First-principles data

Q: What does r2SCAN with HSE06 band edges give for an Y interstitial (Yᵢ) in yttrium aluminium monoclinic (Y₄Al₂O₉)?
A: The unpaired electrons (charge -3) is 0.00.

Task: estimate the r2SCAN with HSE06 band edges result for interstitial H (Hᵢ) in MgTa₂O₆ [Pbcn, no. 60].
Answer: unpaired electrons (charge +1) 0.00, unpaired electrons (charge 0) 1 and unpaired electrons (charge -1) 0.00

Task: estimate the r2SCAN with HSE06 band edges result for a vacancy on the Rb sublattice (V_Rb) in Rb₂Na₃ReO₆ [C2/m, no. 12].
Answer: unpaired electrons (charge +3) 0.00, unpaired electrons (charge +2) 1, unpaired electrons (charge +1) 0.00, unpaired electrons (charge 0) 1 and unpaired electrons (charge -1) 0.00

Task: estimate the r2SCAN+rVV10 with HSE06 band edges result for W on Nb's site in Ag3NbS4 [P-43m].
Answer: unpaired electrons (charge +1) 0.00, unpaired electrons (charge 0) 1 and unpaired electrons (charge -1) 2

Task: estimate the r2SCAN with HSE06 band edges result for a P atom occupying a N lattice site (P_N) in Si₂(CN₂)N₂ [Aea2, no. 41] (site multiplicity 8, Wyckoff letter b, coordinates 0.03, 0.09, 0.06) (remark: further charges may be stable).
Answer: unpaired electrons (charge +2) 0.00, unpaired electrons (charge +1) 1 and unpaired electrons (charge 0) 0.00

Q: What does r2SCAN+rVV10 with HSE06 band edges give for a S-on-In antisite (S_In) in BiInS₃ [Pnma, no. 62]?
A: The unpaired electrons (charge +1) is 0.00, the unpaired electrons (charge 0) is 1 and the unpaired electrons (charge -1) is 0.00.

Q: What does r2SCAN with HSE06 band edges give for a vacancy on the Ti sublattice (V_Ti) in geikielite (MgTiO₃)?
A: The unpaired electrons (charge -4) is 0.00.

Q: What does r2SCAN+rVV10 with HSE06 band edges give for a B interstitial (Bᵢ) in K₃BAs₂ [C2/c, no. 15]?
A: The unpaired electrons (charge +2) is 1, the unpaired electrons (charge +1) is 0.00, the unpaired electrons (charge 0) is 1 and the unpaired electrons (charge -1) is 0.00.

Task: estimate the r2SCAN+rVV10 with HSE06 band edges result for a Cd-on-Ge antisite (Cd_Ge) in chalcopyrite CdGeAs₂ [I4̄2d, no. 122] (remark: further charges may be stable).
Answer: unpaired electrons (charge -1) 1 and unpaired electrons (charge -2) 0.00

Q: What does r2SCAN with HSE06 band edges give for a vacancy on the P sublattice (V_P) in Pb₄O(BO₃)(PO₄) [P2₁/c, no. 14]?
A: The unpaired electrons (charge +2) is 1, the unpaired electrons (charge +1) is 0.00, the unpaired electrons (charge 0) is 1, the unpaired electrons (charge -1) is 0.00, the unpaired electrons (charge -4) is 1 and the unpaired electrons (charge -5) is 0.00.

Task: estimate the r2SCAN with HSE06 band edges result for an As interstitial (Asᵢ) in luzonite Ga₃AlAs₄ [P4̄3m, no. 215].
Answer: unpaired electrons (charge +1) 0.00, unpaired electrons (charge 0) 1 and unpaired electrons (charge -1) 0.00

Task: estimate the r2SCAN+rVV10 with HSE06 band edges result for Cd vacancy in CdInSbTe [R3m] (remark: further charges may be stable).
Answer: unpaired electrons (charge -1) 1 and unpaired electrons (charge -2) 0.00

Task: estimate the r2SCAN+rVV10 with HSE06 band edges result for a Sn-on-Se antisite (Sn_Se) in beta-SnSe (remark: further charges may be stable; By its imaginary polar vibration the perfect crystal would distort at 0 K, and these numbers are for the undistorted form).
Answer: unpaired electrons (charge 0) 0.00, unpaired electrons (charge -1) 1 and unpaired electrons (charge -2) 0.00

Q: What does r2SCAN with HSE06 band edges give for a vacancy on the P sublattice (V_P) in RuAsP [Pmn2₁, no. 31]?
A: The unpaired electrons (charge -1) is 0.00 and the unpaired electrons (charge -2) is 1.

Q: What does r2SCAN with HSE06 band edges give for F vacancy in BaSr2F6 [I4/mmm] (site 4d at 0 0.5 0.25) (remark: further charges may be stable)?
A: The unpaired electrons (charge +1) is 0.00, the unpaired electrons (charge 0) is 1 and the unpaired electrons (charge -1) is 0.00.

Q: What does r2SCAN+rVV10 with HSE06 band edges give for Mo vacancy in WMoS4 [Cmm2] (remark: further charges may be stable)?
A: The unpaired electrons (charge 0) is 0.00, the unpaired electrons (charge -1) is 1 and the unpaired electrons (charge -3) is 1.